DFT results

At the rVV10 level, a neutral tungsten antisite on the molybdenum site (W_Mo) (next to 3 Se and 3 Te) in Mo3Se4Te4W (Imm2) (24-atom cell, from the pure elements) shows an E_form of 0.5 eV.
According to SevenNet-l3i5 (machine-learned potential), a neutral zinc monovacancy (V_Zn) (site 1 of 6) in ordered ZnSe0.5Te0.5 (Pm) (24-atom cell, from the pure elements) has an E_form of 1.9 eV.
At the PBE+D3(BJ) level, a neutral In vacancy (next to 1 Ga and 3 S) in InGaSSe (P3m1) (32-atom cell, from the pure elements) shows an E_form of 3.3 eV.
At the MACE-MPA-0+D3(BJ) (machine-learned potential) level, a neutral arsenic monovacancy (V_As) in As2O9Si3 (P63/m) (28-atom cell, from the pure elements) shows an E_form of 7.8 eV.